Compound, Symmetry, Case, Functional, Remark, Result
BeZnSnGeP4, I-4, -, PET-OMAD-S (machine-learned potential), -, elastic stiffness coefficient c44 59.67 GPa; highest Γ-point phonon frequency of the simulation cell 553.3 cm-1; alloy formation enthalpy from the I-4 parent compounds Be2SnGeP4 and Zn2SnGeP4 13.24 meV/atom; Poisson's ratio (Hill) 0.254; aggregate compressional wave velocity VP 5.806 km s⁻¹; polycrystalline shear wave velocity 3.335 km s⁻¹
Au3Sb2, R-3m, "(11-20) slab, 5.9 Å film", DFT (PBEsol), -, theoretical E_gap 0.0 eV
Sc3IrO, Cmcm, "S substituting for O, 1 in 6", r2SCAN meta-GGA, -, a-axis lattice constant 3.372 Å; b-axis length 11.45 Å; lattice parameter c 8.690 Å; mean dopant-site bond length (CN = 6) 2.479 Å; relative change in volume per atom 4.070 %
Pt5GaAs, P4/mmm, "point defect Ge_As, 1 in 4", DFT (PBEsol), -, substitution energy E_sub -0.6 eV
copper zinc tin sulphide (Cu2ZnSnS4), Pmn2_1, "point defect Nb_Sn, 1 in 4", DFT (PBEsol), -, total spin magnetic moment of the cell 0.926 μB; largest local magnetic moment (spin contribution) 0.521 μB
Mn2IrAl, F-43m, -, r2SCAN+rVV10, -, E_form -0.5 eV/atom
ordered ZrTe0.75Se0.25, Pm, -, HSE06 hybrid DFT, doubtful: the cell and its end members may not have kept one structure, alloy formation enthalpy from the Pnma parent compounds ZrTe and ZrSe 25.95 meV/atom
MgY2Ag, P4/mmm, -, DFT (PBEsol), -, K0 55 GPa
AuAl, Pnma, "(1 0 0) slab, 12.4 Å film", DFT-LDA, doubtful: it includes the strain energy of another functional's geometry, surface energy σ 1.4 J m⁻²
Sr4Mg3Ag, -, "(110) slab, about 11 Å thick (on the ordered crystal's own axes), with Eu for the outermost Sr", r2SCAN meta-GGA, -, DOS within ~0.2 eV of EF 0.885 states/eV per atom; near-EF spin polarization 2.96 %; largest local magnetic moment (spin contribution) 7.191 μB
cobalt(II) pyrovanadate (Co2V2O7), C2/m, "(0 1 0) slab, 12.7 Å film", HSE06 hybrid DFT, -, average nearest-neighbor distance ⟨dNN⟩ 1.749 Å; extent of the slab's atomic coordinates along the surface normal 11.54 Å; shortest interatomic contact 1.669 Å
Rb3AuSn4, Pmmn, "(1 0 0) slab, 10.6 Å film", DFT (PBEsol), -, E_vac − E_CBM 2.9 eV
BaIr8P4, P-1, "point defect As_P, 1 in 8", TM, -, DOS within ~0.4 eV of EF 0.426 states/eV per atom
La2BiTe, I4_1/amd, "(1 0 1) slab, 11.6 Å film", DFT (PBEsol), -, DOS within ~0.2 eV of EF 0.451 states/eV per atom
Ti2SnS2SeTe3, P1, -, rev-vdW-DF2, -, DOS within ~0.4 eV of EF 0.473 states/eV per atom; alloy formation enthalpy from the R3 parent compounds Ti3S2SeTe3 and Sn3S2SeTe3 26.82 meV/atom
WCrCo2, P4/mmm, "point defect Hf_W, 1 in 8", r2SCAN meta-GGA, doubtful, substitution energy E_sub -0.1 eV